- ordered Zn2Ge0.5Si0.5O4 (No. 156): mBJ calculated band-gap energy 4.13 eV
- ordered In0.25Ga0.75Se (No. 156), under uniaxial strain of -2.4% in the [11-20] direction: PBE+D3(BJ) volume per atom 25.2 Å³ per atom